First-principles data

## Y2ZrN3 (space group No. 164), at 8 GPa
GGA-PBEsol results
atomic volume: 12.8 A^3/atom

## AlSCl (space group No. 156), uniaxial strain ε = +1.5% along [1-100]
PET-OMAD-S+D3(BJ) (machine-learned potential) results
remark: without LO-TO splitting
highest-frequency Γ mode without LO–TO splitting: 570 cm^-1